First-principles data

| compound | symmetry | theory | remark | formation energy from the elements [eV/atom] |
|---|---|---|---|---|
| CsLaIn₂Cl₆ | No. 146 | HSE06 | - | -1.80 |
| Hf₃SSe₃Te₂ | No. 156 | HSE06+D3(BJ) | doubtful: it includes the strain energy of another functional's geometry | -1.38 |
| Ni₂SnCuIn₂ | No. 156 | MACE-MPA-0 (machine-learned potential) | - | 0.06 |
| AlSe | I4/mmm | PBEsol | - | -0.57 |
| BaCu2Ga2 | P4/nmm | r2SCAN-L | doubtful: it includes the strain energy of another functional's geometry | -0.25 |
| Sn₅Cd₂Se₃Te₄ | No. 44 | r2SCAN | doubtful: it includes the strain energy of another functional's geometry | -0.34 |
| C₄N₅Te₃ | No. 2 | rVV10 | - | 0.51 |
| C₆H₆N₂O₄Se | No. 9 | r2SCAN+D3(BJ) | - | -0.12 |
| Ca₂Pd₃As | No. 166 | RPA@r2SCAN | - | -0.78 |
| Sc₄SbS₃ | No. 139 | MACE-MPA-0 (machine-learned potential) | - | -1.54 |
| Mg₂TaSe₃ | No. 164 | HSE06 | doubtful: it includes the strain energy of another functional's geometry | -0.83 |
| Co₂Ni₃ | No. 71 | PBEsol | - | 0.00 |
| Pb₂SnSSe₂ | No. 164 | PBEsol | - | -0.51 |
| dichromium phosphide | No. 62 | PET-OMat-S (machine-learned potential) | - | -0.40 |
| Au₄SnSb | No. 99 | HSE06 | - | -0.02 |
| Ga₃AlNP₃ | No. 38 | r2SCAN+rVV10 | doubtful: it includes the strain energy of another functional's geometry | -0.50 |
| Fe₂MnPt | No. 225 | HSE06 | - | -0.13 |
| AgCu₂AlTe₄ | No. 121 | r2SCAN | - | -0.22 |
| Li₂CdSiS₃Te | No. 8 | HSE06 | - | -0.94 |
| Mn2W3Sn | Cmmm | PET-OMat-S (machine-learned potential) | - | 0.26 |
| CuNi5Al2 | I4/mmm | MACE-MPA-0 (machine-learned potential) | - | -0.41 |
| SrZrTeO₆ | No. 149 | r2SCAN | - | -2.60 |
| CoPtNi₂Al₄ | No. 99 | PBEsol | - | -0.73 |
| ordered Hf₀.₂₅Zr₀.₅Ti₀.₂₅N | No. 69 | MACE-MPA-0 (machine-learned potential) | - | -1.74 |
| ordered Sc₂S₀.₅Te₂.₅ | No. 12 | PBEsol | - | -1.28 |
| ordered PbHgS₀.₅Se₁.₅ | No. 8 | MACE-MPA-0 (machine-learned potential) | doubtful: it relaxed to a cell whose proportions differ from the given one's by over 8% | -0.32 |
| ordered Cd₀.₆Zn₀.₄Se₀.₄Te₀.₆ | No. 160 | PBEsol | - | -0.45 |
| La₂AsSe | No. 15 | BEEF-vdW | - | -1.83 |
| EuNiGa₆ | No. 123 | MACE-MPA-0 (machine-learned potential) | - | -0.42 |
| thallium lead iodide | No. 62 | r2SCAN | - | -0.91 |
| W₃BC₃ | No. 44 | PET-OMat-S (machine-learned potential) | - | 0.79 |
| SrGe₂Te₃ | No. 71 | PET-OMat-S (machine-learned potential) | - | -0.56 |